Calculated properties

Q: What does r2SCAN+rVV10 give for AuSe (No. 225) (remark: doubtful: it includes the strain energy of another functional's geometry)?
A: The ΔE relative to C2/m (form 1) is 140.4 meV/atom.